Task: estimate the DFT-LDA result for a (11-20)-oriented AlO6ScY2 surface (P-6m2) (film 7.0 angstroms in thickness) (remark: doubtful: it includes the strain energy of another functional's geometry).
Answer: surface energy 1.4 J/m²